- orthorhombic SbTeBr(001) slab [No. 62]: r2SCAN+D4 γ_surf 0.24 J m-2
- cubic Nb6IrSi(321) slab [No. 210]: DFT-r2SCAN γ_surf 2.58 J m-2
- monoclinic Ba2PbBiO6(101) slab [No. 12]: DFT-r2SCAN γ_surf 0.67 J m-2
- tetragonal Ga2Sn2O7(310) slab [No. 87]: DFT-r2SCAN γ_surf 1.19 J m-2
- monoclinic selenium dioxide(100) slab [No. 4]: r2SCAN+rVV10 γ_surf 0.25 J m-2
- orthorhombic Al3SiCN3(230) slab [No. 31]: DFT-r2SCAN γ_surf 2.12 J m-2
- Sc9Ti4N14 [P-1], (2-12) surface: DFT-r2SCAN γ_surf 1.28 J m-2
- orthorhombic germanium selenide(100) slab [No. 36]: r2SCAN+D4 γ_surf 0.19 J m-2